Computed values

Task: estimate the HSE06 result for aragonite-type lanthanum borate (pressure: 3 GPa).
Answer: computed band gap 6.9 eV